{"compound": "AlAsO₄", "space_group": "F4̄3m", "method": "LDA+U", "remark": "doubtful", "harmonic mean of the directional hole effective masses [m₀]": 1.728}
{"compound": "CdHgZnSe3", "space_group": "Cc", "method": "DFT (r2SCAN)", "harmonic mean of the directional hole effective masses [m₀]": 0.163, "highest Γ-point phonon frequency of the simulation cell [cm^-1]": 209.0, "energy of mixing ΔE_mix (reference states: Cd₂ZnSe₃ and Hg₂ZnSe₃, both in space group Imm2) [meV/atom]": 1.078}
{"compound": "CCuNSe", "space_group": "P6₃mc", "method": "DFT (r2SCAN)", "harmonic mean of the directional hole effective masses [m₀]": 0.581}
{"compound": "Ca₃SeTe₂", "space_group": "Immm", "method": "DFT (PBEsol)", "harmonic mean of the directional hole effective masses [m₀]": 0.328, "G_VRH [GPa]": 27.99, "Hill-averaged Young's modulus [GPa]": 69.18, "Poisson's ratio (Voigt–Reuss–Hill average)": 0.236, "longitudinal wave velocity of the polycrystalline aggregate [km/s]": 4.334}
{"compound": "K2HfWO6", "space_group": "Fm-3m", "method": "DFT (LDA)", "remark": "doubtful", "harmonic mean of the directional hole effective masses [m₀]": 1.486}
{"compound": "AuCsSeTeZn", "space_group": "C2/m", "method": "DFT (r2SCAN)", "harmonic mean of the directional hole effective masses [m₀]": 0.720, "highest Γ-point phonon frequency of the simulation cell [cm^-1]": 221.6, "energy of mixing ΔE_mix (reference states: CsAuZnSe₂ and CsAuZnTe₂, both in space group Cmme) [meV/atom]": 6.743}
{"compound": "P₂Te₅", "space_group": "Fdd2", "method": "optPBE-vdW", "remark": "doubtful: it relaxed to a cell whose proportions differ from the given one's by over 8%", "harmonic mean of the directional hole effective masses [m₀]": 1.035}
{"compound": "Rb3GaF6", "space_group": "P-1", "method": "DFT (r2SCAN)", "remark": "doubtful", "harmonic mean of the directional hole effective masses [m₀]": 5.432}
{"compound": "Cs₂O₃Sn₂", "space_group": "R3̄m", "method": "DFT (PBEsol)", "harmonic mean of the directional hole effective masses [m₀]": 0.197, "G_VRH [GPa]": 18.22, "Hill-averaged Young's modulus [GPa]": 43.88, "elastic tensor component C11 [GPa]": 79.91, "elastic tensor component C12 [GPa]": 21.26}
{"compound": "AgCr2BiBr8", "space_group": "I422", "method": "EV93", "remark": "not the ground state; doubtful", "harmonic mean of the directional hole effective masses [m₀]": 4.477}
{"compound": "PbMgC2O6", "space_group": "R-3", "method": "DFT (r2SCAN)", "remark": "doubtful", "harmonic mean of the directional hole effective masses [m₀]": 2.793}
{"compound": "Ag₂BeSe₄Ti", "space_group": "I4̄", "method": "hybrid DFT (HSE06)", "remark": "doubtful", "harmonic mean of the directional hole effective masses [m₀]": 1.181}
{"compound": "BiI₆KSr", "space_group": "P312", "method": "DFT (PBEsol)", "remark": "doubtful", "harmonic mean of the directional hole effective masses [m₀]": 2.171}
{"compound": "BiHf₂NaO₆", "space_group": "Imm2", "method": "DFT (PBEsol)", "harmonic mean of the directional hole effective masses [m₀]": 1.645}
{"compound": "CdIn₂O₆Si", "space_group": "R3̄", "method": "EV93", "harmonic mean of the directional hole effective masses [m₀]": 1.679}
{"compound": "ordered Ba₀.₂Ca₀.₈O", "space_group": "C2/m", "method": "r2SCAN+D3(BJ)", "harmonic mean of the directional hole effective masses [m₀]": 1.071}
{"compound": "ClI₂Lu", "space_group": "P2₁/m", "method": "HSE06+D3(BJ)", "remark": "doubtful", "harmonic mean of the directional hole effective masses [m₀]": 0.718}
{"compound": "BeMg₄SSe₄", "space_group": "R3m", "method": "DFT (PBEsol)", "harmonic mean of the directional hole effective masses [m₀]": 0.615}
{"compound": "AsB₄Bi₃", "space_group": "I4̄2m", "method": "hybrid DFT (HSE06)", "harmonic mean of the directional hole effective masses [m₀]": 0.171}
{"compound": "Hf₂S₄Se₂Zr", "space_group": "P3m1", "method": "DFT (LDA)", "harmonic mean of the directional hole effective masses [m₀]": 0.285}
{"compound": "AsBeCaH", "space_group": "P3m1", "method": "DFT (r2SCAN)", "harmonic mean of the directional hole effective masses [m₀]": 0.536}
{"compound": "Li₂MgSe₄Si", "space_group": "I4̄", "method": "DFT (LDA)", "remark": "doubtful", "harmonic mean of the directional hole effective masses [m₀]": 1.020}
{"compound": "Br₃SbSr₃", "space_group": "Pm3̄m", "method": "GLLB-SC", "harmonic mean of the directional hole effective masses [m₀]": 0.454}
{"compound": "BaNb₂O₆", "space_group": "P4/mmm", "method": "hybrid DFT (HSE06)", "remark": "doubtful", "harmonic mean of the directional hole effective masses [m₀]": 1.318}
{"compound": "MgZnSe2", "space_group": "P3m1", "method": "DFT (PBEsol)", "harmonic mean of the directional hole effective masses [m₀]": 0.343, "G_VRH [GPa]": 18.99, "Hill-averaged Young's modulus [GPa]": 51.12, "energy relative to the P4̄m2 phase [meV/atom]": 2.98, "Poisson's ratio (Voigt–Reuss–Hill average)": 0.346}
{"compound": "ordered LiGaS₁.₅Se₀.₅", "space_group": "C2", "method": "SCAN", "harmonic mean of the directional hole effective masses [m₀]": 0.603}
{"compound": "HgMg₂N₂", "space_group": "C2/m", "method": "DFT (LDA)", "remark": "doubtful", "harmonic mean of the directional hole effective masses [m₀]": 1.120}
{"compound": "CuSe₃SrY", "space_group": "P2₁/m", "method": "DFT (r2SCAN)", "remark": "doubtful", "harmonic mean of the directional hole effective masses [m₀]": 0.889}
{"compound": "CsRhSe₂", "space_group": "P3̄m1", "method": "HLE17", "harmonic mean of the directional hole effective masses [m₀]": 1.551}
{"compound": "Cl₆CsNb", "space_group": "R3̄", "method": "DFT (PBEsol)", "remark": "doubtful: two programs disagree under PBEsol", "harmonic mean of the directional hole effective masses [m₀]": 2.317, "longitudinal wave velocity of the polycrystalline aggregate [km/s]": 2.385, "polycrystalline transverse sound velocity [km/s]": 1.330, "elastic Debye temperature θD [K]": 144.6}
{"compound": "Mg₃PbSe₂Te₂", "space_group": "Amm2", "method": "DFT (r2SCAN)", "harmonic mean of the directional hole effective masses [m₀]": 0.771}
{"compound": "O₃RbTa", "space_group": "R3̄", "method": "DFT (r2SCAN)", "harmonic mean of the directional hole effective masses [m₀]": 1.751}